First-principles data

## (01-12) Hf$_{3}$O surface (R-3c)
r²SCAN results
work function: 3.75 eV